DFT results

- InVCGe (#160), 2D sheet, 1L: rev-vdW-DF2 energy of formation 0.36 eV per atom
- Pb4Se3Te (P21/m): SCAN (remark: doubtful: it includes the strain energy of another functional's geometry) energy of formation -0.55 eV per atom
- MoCl3Br (#71): DFT-HSE06 (remark: doubtful: it includes the strain energy of another functional's geometry) energy of formation -0.83 eV per atom
- La4PdAg3 (P4/mmm): AM05 (remark: doubtful: it includes the strain energy of another functional's geometry) energy of formation -0.29 eV per atom
- MgPbP2 (#122): DFT-r2SCAN energy of formation -0.22 eV per atom
- Mg4FeRh5 (#123): DFT-r2SCAN energy of formation -0.44 eV per atom
- Fe9PtPd2 (#164): MACE-MPA-0 (machine-learned potential) energy of formation 0.02 eV per atom
- AuSnBi (#156): DFT-r2SCAN (remark: doubtful: it includes the strain energy of another functional's geometry) energy of formation -0.01 eV per atom
- Co3Cu (P3m1): MACE-MPA-0 (machine-learned potential) energy of formation 0.04 eV per atom
- CdHg3Te4 (Amm2): DFT-r2SCAN energy of formation -0.26 eV per atom
- ordered Cs0.2Rb0.8Br (#139): PET-OMat-S (machine-learned potential) energy of formation -1.88 eV per atom
- Ba4PdRh7Cd4 (#8): DFT-HSE06 (remark: doubtful: it includes the strain energy of another functional's geometry) energy of formation -0.28 eV per atom